At the HISS level, Th₂NPO in P3m1 shows a computed minimum direct band gap of 2.491 eV.
Measurements on unstrained KH (Fm-3m) find a refractive index of 1.453 (at 589 nm, 298 K). According to PBEsol, CsCl-type KH (+2.4% biaxial strain in the (001) plane, other dimensions held) has a lowest Γ-point phonon frequency excluding acoustic modes (imaginary reported as negative) of 370.3 1/cm, an ε∞ (isotropic average) of 3.198, a zero-frequency electronic refractive index (directional average) of 1.788 and an optical anisotropy Δn (ne − no) of -0.010.
According to HSE06, the niobium phosphide NbP in Pnma has an average volume per atom of 16.0 Å³/atom.
At the BEEF-vdW level, the Fe-Ga-Zn compound Fe₃GaZn₂ in P6/mmm (on the lattice of Fe3GaSn2) shows a net magnetization of 0.00 μ_B/atom.
According to GW (G0W0 from r²SCAN), the potassium cadmium lead oxide K₂CdPbO₄ in P2/m has a computed electronic band gap of 2.14 eV.
At the r2SCAN level, the V-Au compound VAu₅ in P4/mmm (remark: not the ground state; doubtful) shows a ΔEf of 0.00 eV atom⁻¹.
According to MS1, Cu2CdGeTe4 in I-42m (+1.6% uniaxial strain along [001]) has a ΔE vs. the undeformed cell of 0.759 meV/atom and a σ_uniaxial (tensile > 0) of 0.635 GPa.
According to HSE06+D3(BJ), Zr2SSeTe2 in P3m1 (at 1.5 GPa) (remark: without LO-TO splitting) has a top zone-centre optical mode of 312 1/cm.
At the r2SCAN level, the Ba-Pt-Ga compound Ba₂Pt₃Ga in Pmm2 shows an electronic DOS in a window of about ±0.2 eV centered on the Fermi energy of 0.473 states/eV per atom, a GH of 23.19 GPa, an E_Hill of 62.74 GPa, a ν_VRH of 0.353, a polycrystalline longitudinal elastic wave velocity vl of 3.220 km s⁻¹ and an aggregate shear-wave velocity VS of 1.536 km s⁻¹.
At the r2SCAN level, HfTaCS in P-6m2 shows a basal-plane resistivity due to electron-phonon scattering at 300 K of 25.90 μΩ cm, a ρph(300 K) along c of 68.48 μΩ cm, an electron-phonon coupling constant λ of 0.690 and a conduction-electron mean free path at 300 K of 4.196 nm.
At the LDA level, ScAlPAs in R3m (+1% biaxial strain in the (11-20) plane) shows an average volume per atom of 23.7 Å³/atom.
At the rev-vdW-DF2 level, the manganese iron gold carbide Mn₃FeAu₂C₂ in Pm shows a net magnetization of 1.17 μ_B/atom.